Ti₁₀B₃C₃Si₄ (P2/m, monoclinic) / rMS-RPBEl (remark: doubtful: it includes the strain energy of another functional's geometry) / mixing energy relative to Ti₅C₃Si₂ and Ti₅B₃Si₂ in the R-3m structure -8.005 meV/atom